Simulation summary

HSE run on BiCoO(PO4) (space group P21/c) finished: computed band gap = 4.59 eV
r²SCAN run on Cu2CaSi2 (space group I4/mmm, no. 139) finished: states at the Fermi level = 0.29 per eV per atom
r2SCAN+rVV10 run on Ba4NaSb3O (space group I4/mcm, no. 140), Sb-121 Mossbauer data finished: mean isomer shift against InSb = 0.75 mm/s
r2SCAN+U run on vanadium(III) fluoride (space group C2/c, no. 15) finished: electrons per atom (filled shells, V 3d) = 2.9, band centre from the valence band top (filled shells, V 3d) = -2.51 eV, electrons per atom (filled shells, F 2p) = 5.6, band centre from the valence band top (filled shells, F 2p) = -5.05 eV
r2SCAN+rVV10 run on LiKTeI6 (space group P312, no. 149) finished: hole mass (in the ab plane) = 4.8 m_e, hole mass (along c) = 7.0 m_e
r²SCAN run on K2Ca2OsO6 (space group C2/m) finished: energy above hull = 52 meV/atom, cohesive energy = 4.94 eV/atom, density = 4.22 g/cm³, formation energy with spin-orbit coupling = -2.123 eV/atom
r2SCAN shifted to the HSE06 gap run on CaPt3O6 (space group Cmmm) finished: computed onset above band gap = 0.28 eV, onset of direct absorption at 10 per μm = 1.62 eV, direct absorption at 589 nm = 4.7 per μm, efficiency of an ideal solar cell 0.5 μm thick by direct absorption = 25.5 %
r²SCAN run on CuFr2F6 (space group I4/mmm, no. 139) finished: net moment = 0.11 μB per atom